Simulation summary

We ran BLYP on the (100) surface of La5 N1 S4 (R-3m) (d_slab = 13.6 Å) and found that its work function is 2.38 eV.
We ran DFT (PBEsol) on the (101) surface of Ru2ZnO6 (P42/mnm) (8.1 Å film) and found that its work function is 6.27 eV.
When the (110) surface of Ga1 Rh1 Sb1 (F-43m) (d_slab = 6.5 Å) is calculated with DFT (r2SCAN), the work function is 4.63 eV.
We ran DFT (PBEsol) on the (100) surface of Nb3 Ni5 Sb5 (C2) (d_slab = 9.2 Å) (remark: doubtful: the k-mesh, or the interpolation on it, may be too coarse) and found that its work function is 4.51 eV.
We ran DFT (PBEsol) on the (11-20) surface of scandium monosulfide (ScS) (P63/mmc) (d_slab = 5.4 Å) and found that its work function is 2.95 eV.
When a thin (110)-oriented layer of Pd2 Sc1 Y1 (roughly 7 angstroms thick) is calculated with DFT (r2SCAN), the work function is 3.45 eV.
We ran hybrid DFT (HSE06) on the (110) surface of Mn1 Ti1 V1 W1 (F-43m) (d_slab = 4.2 Å) and found that its work function is 4.45 eV.
We ran DFT (LDA) on the (10-10) surface of K4 Sb2 Zn1 (R-3m) (d_slab = 6.9 Å) and found that its work function is 2.85 eV.
We ran DFT (PBEsol) on the (100) surface of Bi1 In5 Mg2 (Pbam) (d_slab = 6.8 Å) (remark: doubtful: the cells may differ in a second way, such as a distortion that only some of them made, so their differences needn't come from the stated change) and found that its work function is 4.10 eV.
We ran DFT (PBEsol) on the (110) surface of Cu1 In1 Rh1 Zr1 (F-43m) (d_slab = 9.1 Å) and found that its work function is 4.04 eV.
When a (110) film of Sc2NiGa (about 9 Å thick (on the ordered crystal's own axes)) is calculated with hybrid DFT (HSE06), the work function is 3.70 eV.
We ran DFT (LDA) on the (10-10) surface of In3 Ni1 Rh2 Y3 (P-62m) (d_slab = 12.8 Å) and found that its work function is 3.14 eV.
We ran r2SCAN+SOC on the (11-20) surface of TiNbAlN (P-6m2) (7.5 Å film) and found that its work function is 3.38 eV.
We ran MVS on a thin (001)-oriented layer of Fe3 Pt2 (~9 Å thick ({100} of the parent cubic lattice)) and found that its work function is 4.55 eV.
When the (110) surface of CsCl-type ScPt (d_slab = 9.2 Å) is calculated with DFT (r2SCAN), the work function is 3.65 eV.
When a sheet of SnGeSe3 (P-31m) (2 layers) is calculated with r2SCAN+rVV10, the work function is 5.16 eV.
We ran HSE03 on the (001) surface of Sc2 Te4 Y1 (C2/m) (d_slab = 12.8 Å) and found that its work function is 4.64 eV.
We ran r2SCAN+SOC on the (100) surface of Ag1 Mg1 Sr1 (P4/nmm) (d_slab = 9.1 Å) and found that its work function is 2.97 eV.
When the (001) surface of Co8 W1 (I4/mmm) (d_slab = 3.5 Å) is calculated with HSEsol (remark: doubtful), the work function is 4.36 eV.
We ran DFT (PBEsol) on the (10-10) surface of Eu1 Hg1 Pb1 (P63mc) (d_slab = 17.2 Å) and found that its work function is 4.17 eV.
When the (110) surface of Al5 Ni2 Rh1 Ru2 (P4mm) (d_slab = 4.2 Å) is calculated with vdW-DF-C09, the work function is 4.73 eV.
We ran DFT (r2SCAN) on the (100) surface of Mo1 Nb4 (I4/m) (d_slab = 10.9 Å) and found that its work function is 3.88 eV.
When a thin (10-10)-oriented layer of Au1 Co1 Sn4 (roughly 8 Å in thickness, a {211} face of the cubic parent, outermost tin substituted with bismuth) is calculated with HSE12s (remark: doubtful: a label or description may not fit the structure that was computed), the work function is 4.37 eV.
We ran HSEsol on the (010) surface of Hf5 N6 Y1 (C2/m) (d_slab = 4.8 Å) and found that its work function is 3.56 eV.